Calculated properties

| compound | symmetry | case | theory | remark | result | experimental value |
|---|---|---|---|---|---|---|
| NiAs-type PtSn | P63/mmc | - | HISS | - | density of states within about 0.4 eV of the Fermi level 0.259 states/eV per atom | - |
| Sc7TaAg4Zn4 | C2/m | far pair | DFT (r2SCAN) | - | density of states within about 0.4 eV of the Fermi level 0.801 states/eV per atom; interaction energy of the pair (negative for attraction) -0.021 eV | - |
| Al₃FeMn₂ | P4/mmm, no. 123 | (110) facet, 6.0 Å film | PBEsol+DMFT | - | largest lasting moment of a d shell in the paramagnet 2.824 μB; largest instantaneous moment of a d shell 3.127 μB | - |
| Co₃Ni₂Pt₃ | Immm, no. 71 | (010) facet, 9.3 Å film | PET-OMat-S (machine-learned potential) | - | surface energy 2.17 J/m2 | - |
| IMgSbSe₂ | C2/m, no. 12 | (100) facet, 13.2 Å film | hybrid DFT (HSE06) | - | electron affinity 4.37 eV | - |
| Sr3AlO4H | I4/mcm | neutral O vacancy, 36-atom cell, from the pure elements | rVV10 | doubtful: it includes the strain energy of another functional's geometry | formation energy 6.52 eV | - |
| BaO₃Sn₂ | Pca2₁, no. 29 | - | DFT-PBEsol | - | shear modulus (Hill average) 18.73 GPa; Young's modulus (Hill average) 46.24 GPa; Poisson's ratio (Hill average) 0.234 | - |
| WRh5 | Amm2 | - | DFT-PBEsol | - | volume 13.8 Å³/atom | - |
| AlAuTi | - | (11-20) film, about 9 Å thick | hybrid DFT (HSE06) | - | calculated band gap 0.00 eV | - |
| In₄Se₈Sn | R3m, no. 160 | I incorporated on the Se sublattice (I_{Se}) (next to 3 In), 1 in 16 | DFT (r2SCAN) | - | substitution energy -0.17 eV | - |
| Br₄Cs₂I₂Pd | I4/mmm, no. 139 | S incorporated on the Br sublattice (S_{Br}), 1 in 16 | DFT (r2SCAN) | - | substitution energy 1.99 eV | - |
| palladium monotelluride (PdTe) | R3m, no. 160 | (112̄0) facet, 11.0 Å film | DFT-PBEsol | - | calculated band gap 0.00 eV | bulk PdTe (NiAs type, P63/mmc): band gap 0 eV (a metal, no gap) |
| antiperovskite Co₃NPd | - | neutral interstitial H atom (Hᵢ), 35-atom cell, from the pure elements | PET-OMat-S (machine-learned potential) | - | formation energy 0.25 eV | - |
| Ag₂Cu₄Pt | R3m, no. 160 | (112̄0) facet, 4.1 Å film | DFT (r2SCAN) | - | surface energy 1.55 J/m2 | - |
| Au₃Mg₂Sc₂Zn | P4̄m2, no. 115 | - | WC | - | density of states within about 0.4 eV of the Fermi level 0.507 states/eV per atom | - |
| magnesium metagermanate ilmenite | - | Pt incorporated on the Mg sublattice (Pt_{Mg}), 1 in 8 | LAK | doubtful: it includes the strain energy of another functional's geometry | substitution energy 7.53 eV | - |